single-atom Pt on monolayer h-BN was studied in r2SCAN+rVV10, where its distance to the nearest B atom (at the easiest hop's saddle) equals 2.16 Å, its height above the clean surface's outermost atom (at the easiest hop's saddle) equals 2.16 Å, its Bader charge (at the easiest hop's saddle) equals -0.10 e and its magnitude of its Hirshfeld spin moment (at the easiest hop's saddle) equals 0.00 μB.